PET-OMat-S (machine-learned potential) gives SnS3 (space group No. 129) (remark: doubtful: it relaxed to a cell whose proportions differ from the given one's by over 8%) an elastic constant C11 of 112.1 GPa, an elastic constant C12 of 49.68 GPa, an elastic constant C13 of 1.61 GPa, an elastic constant C33 of 5.29 GPa and an elastic constant C44 of -0.57 GPa.